According to MACE-MPA-0 (machine-learned potential), tetragonal CdCl2 in I-42d (remark: doubtful: it relaxed to a cell whose proportions differ from the given one's by over 8%) has a B0 of 5 GPa.